With HSE06 on r2SCAN geometries, we obtain for an In atom (bonded to 5 O; 3.69 Å from the defect) at interstitial H (charge +1; as a hydroxyl; nearest metals In at 2.6 Å, In at 2.7 Å, In at 2.7 Å, Zn at 2.7 Å and Zn at 3.6 Å) in underdense amorphous InGaZnO4 of density 5.24 g/cm³ (remark: such values missed their lab check, which had only other elements; a learned potential made the glass) a ¹¹⁵In NMR quadrupolar coupling parameter C_Q of 343 MHz.